| Formula | Space group | Functional | Volume [Å³ per atom] |
|---|---|---|---|
| CdCa3O4 | I4/mmm, No. 139 | DFT (r2SCAN) | 13.6 |
| Bi2La | Cmce, No. 64 | r2SCAN+rVV10 | 33.0 |